DFT results

Compound	Space group	Theory	Remark	Result
trigonal MgHg$_{2}$Cd$_{3}$S$_{3}$Te$_{3}$	P31m, trigonal	r2SCAN	-	hole mass (harmonic mean over directions) 0.220 m_e; highest zone-centre vibration of the computed cell 358.4 cm⁻¹; energy of mixing from MgCdSTe and HgCdSTe in the P3m1 structure -0.080 meV/atom
rhombohedral CdGaAsSe	R3m, rhombohedral	r2SCAN+rVV10	-	hole mass (harmonic mean over directions) 0.115 m_e
BiSb3S4Te2	Cm	GAM	-	hole mass (harmonic mean over directions) 0.496 m_e
tetragonal ordered Mg$_{0.25}$Cd$_{0.5}$Zn$_{0.25}$Se	P$\bar{4}$2m, tetragonal	LDA	-	hole mass (harmonic mean over directions) 0.252 m_e
AgZn2AlS3O	Cm	r2SCAN	doubtful	hole mass (harmonic mean over directions) 0.990 m_e
tetragonal TiGeO$_{4}$	I$\bar{4}$m2, tetragonal	PBEsol+SOC	-	hole mass (harmonic mean over directions) 1.830 m_e
monoclinic ordered Ba$_{2.5}$Sr$_{0.5}$OSe$_{2}$	C2/m, monoclinic	r2SCAN	-	hole mass (harmonic mean over directions) 0.691 m_e
HgMg3Te3Se	R3m	LDA	-	hole mass (harmonic mean over directions) 0.271 m_e
SrCu2Se2	P-3m1	r2SCAN	-	hole mass (harmonic mean over directions) 0.295 m_e
monoclinic BeCu$_{2}$Br$_{3}$Cl	Cm, monoclinic	r2SCAN	-	hole mass (harmonic mean over directions) 1.561 m_e; highest zone-centre vibration of the computed cell 515.1 cm⁻¹; energy of mixing from BeCu2Cl4 and BeCu2Br4 in the I-42m structure 2.621 meV/atom
hexagonal KHBr$_{2}$	P6$_{3}$/mmc, hexagonal	rMGGAC	-	hole mass (harmonic mean over directions) 1.674 m_e
InAl4As3Sb2	Imm2	PBEsol	-	hole mass (harmonic mean over directions) 0.167 m_e; shear modulus (Hill average) 31.59 GPa; Young's modulus (Hill average) 80.75 GPa; Poisson's ratio (Hill average) 0.278; Vickers hardness (empirical estimate) 4.771 GPa